We ran r²SCAN+rVV10 on a Si atom (bonded to 4 F, and to N and Ta of the surface) of intact adsorbed SiF4 on bare cubic TaN(100), distorted (coverage 0.65 per nm²) (remark: the thin slab distorts; the surface is metastable, as it has a lower form; partly dissociated, with a bond stretched by over 18%) and found that its smallest bond length d(Si–F) is 1.60 angstrom, its largest bonded Si–F distance is 1.85 angstrom, its d(Si–N_surf) is 2.20 angstrom, its d(Si–Ta_surf) is 2.69 angstrom and its height relative to the topmost heavy atom of the surface before adsorption is 1.5 angstrom.